Computed values

[r²SCAN+rVV10//rev-vdW-DF2] elementary step CH₃NC(CH₃)NCH₂* + O* → CH₃NC(CH₃)NCH* + OH* on Ir(111) (remark: the same calculation in rev-vdW-DF2 missed its lab check): transition-state energy relative to the separately adsorbed reactants = 1.49 eV
[DFT (r2SCAN)] amorphous In-Ga-Zn oxide (In:Ga:Zn = 5:1:6), In atom (neighbours O at 2.09, 2.18, 2.24, 2.26 and 2.33 Å; H at 1.87 Å; nearest metal In at 3.06 Å; 1.87 Å from the defect) at an O vacancy holding two H (charge 0; as two H on metals; the missing O was bonded to 3 In; nearest metals In at 2.0 Å, In at 2.4 Å, In at 2.5 Å, In at 2.6 Å and In at 3.1 Å) (remark: such values missed their lab check, which had only other elements; a learned potential made the glass; includes a lasting rearrangement of the glass): ¹¹⁵In quadrupolar coupling constant C_Q = -176 MHz, EFG asymmetry parameter η = 0.66
[binary-encounter-Bethe (BEB) theory on Hartree-Fock orbitals with an ωB97M-V threshold] gaseous AlCl(NiPr2), name: chloro(diisopropylamido)aluminium (remark: not checked against measurements): total ionisation cross section σ_ion for 8 eV electrons = 0.0631 Å², total ionisation cross section σ_ion for 10 eV electrons = 0.505 Å², total ionisation cross section σ_ion for 12 eV electrons = 1.10 Å², total ionisation cross section σ_ion for 15 eV electrons = 3.12 Å², total ionisation cross section σ_ion for 20 eV electrons = 8.44 Å², total ionisation cross section σ_ion for 30 eV electrons = 16.1 Å²
[r²SCAN+rVV10] Si(100)-(2×1):H with one H bonded to each Si of every dimer, band of the skeletal bend at Si bonded to C, two O and Si (mixed with the skeletal bend at Si bonded to four Si; the higher in wavenumber of 2 such; one mode per cell) at the reacting site after the step Si-H* + Si(nPr)(OMe)3 → Si-Si(nPr)(OMe)2* + MeOH, slab model with a cell area of 1.2 nm² (remark: not checked against measurements; this method's intensities are noisy on Si and Ge, and weak ones by twofold or more; the product may have lower forms): infrared intensity per cell for polarization perpendicular to the surface = 1.6 km/mol
[DD-r²SCAN] wurtzite GaN, Os-for-Ga substitution (Os(Ga)), total magnetization (μB): 1 for q = +2, 0 for q = +1 (remark: from an extrapolated curve; such barriers missed their lab check, and real ones can be far lower): classical hole-capture energy barrier from the crossing of the configuration-coordinate curves, initial charge +1 = 0.28 eV
[HSE06 on r²SCAN geometries] amorphous InGaZnO4, O atom (bonded to 2 Ga and 1 Zn; 2.94 Å from the defect) at an O vacancy (charge +2; the missing O was bonded to 2 Ga and 1 Zn; nearest metals Zn at 1.9 Å, Ga at 2.1 Å, Ga at 2.7 Å, In at 3.6 Å and Ga at 3.8 Å) (remark: such values missed their lab check; a learned potential made the glass; includes a lasting rearrangement of the glass): electric quadrupole coupling constant C_Q of the O-17 nucleus = 5.09 MHz
[B2GP-PLYP-D3(BJ)//ωB97X-D3(BJ)] dissociative attachment process e + RuO₂Br → O⁻ + RuOBr in the gas phase (remark: not checked against measurements; a ground state's spin is unsure): thermodynamic threshold (T = 0 K) = 4.08 eV
[r²SCAN+rVV10] yttrium-doped wurtzite Ga₀.₇₅Sc₀.₂₅N (16.7% of cation sites), fully relaxed, one Ga₂₈Sc₁₂Y₈N₄₈ SQS, lowest unconstrained polarization switching pathway found for 48 f.u.: saddle-point volume per cation site = 26.15 Å^3, c/a ratio at the saddle point = 1.510, calculated electronic band gap (at the transition state) = 2.28 eV
[HSE06 on r²SCAN geometries] amorphous In-Zn oxide (In:Zn = 1:3), O atom (bonded to 2 In and 2 Zn; 2.71 Å from the defect) at an O vacancy holding two H (charge 0; as two H on metals; the missing O was bonded to 2 In and 2 Zn; nearest metals Zn at 1.9 Å, Zn at 2.3 Å, In at 2.4 Å, In at 2.6 Å and Zn at 2.7 Å) (remark: such values missed their lab check; a learned potential made the glass; includes a lasting rearrangement of the glass): electric quadrupole coupling constant C_Q of the O-17 nucleus = -3.76 MHz
[DFT (r2SCAN)] orthorhombic NiSi in Pnma, freestanding NW (wire axis ∥ [100], D = 1.09 nm), 40-atom Ni₂₀Si₂₀ repeat unit, axial transport at 300 K (remark: not checked against measurements; partly reconstructed from the ideal cut): ballistic conductance G_b with E_F shifted by -0.2 eV = 3.50 G₀, ballistic conductance G_b with E_F shifted by -0.1 eV = 3.94 G₀, ballistic conductance G_b with E_F shifted by +0.1 eV = 3.64 G₀, ballistic conductance G_b with E_F shifted by +0.2 eV = 3.29 G₀
[r²SCAN+rVV10] freestanding HfO₂ membrane with (001) faces and 4 cation layers, derived from the polar oIII polymorph (Pca2_1), polar direction c, 26 Å² surface cell with 1 H⁺ attached to the negative face and 1 OH⁻ to the positive face (remark: not checked against measurements; sensitive to the arrangement of H; the k-mesh can miss a band edge): electron affinity of the P+ face measured from the bulk E_C = 2.00 eV, E_ea relative to the bulk conduction-band edge (negatively polarised face) = 2.02 eV
[RPBE//rev-vdW-DF2] MoOF₄* → MoOF₃* + F* on Mo(110) (remark: it probably has a faster way to split): forward barrier E_a,fwd, referenced to the adsorbed reactant = 0.37 eV, E_a,app (from the gas-phase reactant) = -1.64 eV
[BEEF-vdW on rescaled rev-vdW-DF2 geometries] Cu(111) slab with a single Pt-for-Cu substitution at 4.1 Å depth (remark: the same calculation in rev-vdW-DF2 missed its lab check on pure metals): Pt_Cu defect formation energy with chemical potentials from solid Pt and solid Cu = -0.60 eV
[ωB97M-V//ωB97X-D3(BJ)] gaseous PCl2(OEt), name: dichloro(ethoxy)phosphine: P 3p character of the excess-electron orbital in the relaxed anion = 69 %, Cl 3p character of the excess-electron orbital in the relaxed anion = 21 %, O 2p character of the excess-electron orbital in the relaxed anion = 4 %, rms radius of the added electron's orbital at the anion equilibrium geometry = 1.8 angstrom
[HSE06 ΔSCF on r²SCAN+rVV10 geometries] hydroxyl-terminated α-Al₂O₃(0001) at a bridging OH coverage of 15.3 nm⁻², In atom (bonded to 3 C, and to O of the surface) of intact adsorbed InMe3, areal coverage of 0.73 per square nanometer (remark: its lab check passed, but had no case like this; its calibration, in a metal, may not carry over): In 3d5/2 binding energy (referenced to the vacuum level of the adsorbate-free surface, calibrated to one measured line) = 448.45 eV
[a collision-limit estimate on r²SCAN-D4//PBE0-D3(BJ)] gas-phase reaction Zr(NMe2)3(acac) → Zr(NMe2)2(acac) + NMe2, acac: acetylacetonato (remark: not checked against measurements): upper limit of log10 k∞ (k∞ in s⁻¹) at 200 °C = -9.3, upper limit of log10 k∞ (k∞ in s⁻¹) at 300 °C = -4.2, upper limit of log10 k∞ (k∞ in s⁻¹) at 400 °C = -0.6
[r²SCAN + T-matrix and Boltzmann transport] zinc-blende GeSi in F-43m, Pb on Ge's site, ordered model, neutral (remark: this method missed its lab check; the real, disordered material conducts heat much less well): lattice thermal conductivity (LTC) with 1 × 10^17 defects/cm^3 at room temperature = 126 W/m-K, lattice thermal conductivity at room temperature for a defect concentration of 1 × 10¹⁸ cm⁻³ = 114 W/m-K, κ_lat(300 K) at a defect concentration of 1×10¹⁹ cm⁻³ = 84.0 W/m-K, k_ph (300 K, defect conc. 1e20 cm⁻³) = 41.8 W/m-K, lattice thermal conductivity (LTC) with 1 × 10^21 defects/cm^3 at room temperature = 14.3 W/m-K
[r²SCAN+rVV10] Sb adatom on a free-standing h-BN monolayer with a 21.8° 5-7 grain boundary with B-B bonds, landing site when arriving from above, periodic 96-atom sheet (remark: the cell has a second, opposite boundary): highest occupied eigenvalue aligned to the electrostatic vacuum potential on the atom's side = -5.04 eV, E_LUMO vs. vacuum level on the side with the atom = -3.26 eV
[ωB97X-D3(BJ)] gaseous Fe(C6H6)⁻, quartet, anion of: (benzene)iron (remark: a ground state's spin is unsure): ZPE = 2.713 eV
[LAK] Ni3Sn in P63/mmc, r2SCAN structure: Sharvin conductance per unit area through the (0001) plane = 0.821 ×10¹⁵ S/m², Sharvin conductance per unit area through the (101̄0) plane = 0.440 ×10¹⁵ S/m², Sharvin conductance per unit area through the (112̄0) plane = 0.459 ×10¹⁵ S/m², Sharvin conductance per unit area through the (101̄1) plane = 0.668 ×10¹⁵ S/m²
[ωB97X-D3(BJ)] the product complex of the gas-phase ligand exchange MoOCl4 + AlI3 → MoOCl3I + AlClI2, singlet: scissile Mo–Cl bond distance = 2.74 angstrom, Mo-Cl MBO (bond broken on reaction) = 0.45, scissile Al–I bond distance = 3.94 angstrom, Al-I MBO (bond broken on reaction) = 0.00, molybdenum–iodine distance for the bond that the reaction forms = 2.59 angstrom, molybdenum-iodine bond order from Mayer analysis for the bond that the reaction forms = 1.36
[PBEsol ΔSCF on r²SCAN+rVV10 geometries] a-SiO₂ (4.1 OH/nm²), N atom (in a molecule with no bond to the surface; bonded to 2 C and Si) of intact adsorbed SiH2(NEt2)2, areal coverage of 0.69 per square nanometer (remark: not checked against measurements; one small patch, and a learned potential made the glass; the surface is metastable, as it has a lower form): core-level N 1s binding-energy shift (relative to N bonded to 2 C and Si in gaseous SiH2(NEt2)2) = -0.08 eV
[RPBE//rev-vdW-DF2] formation of C₂H₆* and Zn* from Zn(C₂H₅)* and H* on Co(0001): transition-state energy relative to the separately adsorbed reactants = 1.77 eV
[DFT (LDA)] AlN, layered hexagonal, buckling suppressed by constraint, La dopant on 8.33% of cation sites, Al₄₄La₄N₄₈ SQS supercell, one configuration, coherent with wurtzite (0001) at -3% biaxial strain (remark: not checked against measurements): total energy relative to the wurtzite-structure film = 580.5 meV per formula unit